First-principles data

## amorphous indium-zinc oxide (1:3 In:Zn), In atom (neighbours O at 2.08, 2.10, 2.17 and 2.27 Å; H at 1.81 Å; nearest metal Zn at 3.22 Å; 1.81 Å from the defect) at an O vacancy holding two H (charge +2; as one H on metal and a hydroxyl; the missing O was bonded to 1 In and 3 Zn; nearest metals In at 1.9 Å, Zn at 2.2 Å, Zn at 2.2 Å, Zn at 2.3 Å and In at 3.3 Å)
HSE06 on r2SCAN geometries results
remark: such values missed their lab check, which had only other elements; a learned potential made the glass
quadrupole coupling C_Q of ¹¹⁵In: -272 MHz
field-gradient asymmetry η: 0.12

## α-cristobalite SiO2(101) with 4.9 single silanols per nm², band of the O-H stretch of hydrogen-bonded OH bonded to Si (the lower in wavenumber of 2 such; one mode per cell) at the reacting site after the step O-H* + SiMe3(NC4H8) → O-SiMe2(NC4H8)* + CH4, 1.6 nm² cell
r2SCAN+rVV10 results
remark: the product may have lower forms
mean length of the stretching bonds: 1.039 Å
Cartesian force constant between the bond's two atoms (along the bond): 20.9 eV/Å²
hydrogen-bond length from H to N: 1.58 Å

## substitutional Pd at a site 2.2 Å below the Rh(111) surface
BEEF-vdW on rescaled rev-vdW-DF2 geometries results
remark: the same calculation in rev-vdW-DF2 missed its lab check on pure metals
substitution energy (Pd taken from solid Pd, Rh returned to solid Rh): 0.34 eV
segregation energy (from the like site 4.3 Å deep, negative if this site is favored): 0.01 eV

## BN (F-43m), vacancy of B, net spin 1 μB at charge -2 and 0 μB at charge -3
DFT-HSE06 results
transition level above valence band (-2/-3): 3.50 eV
transition level below conduction band (-2/-3): 2.29 eV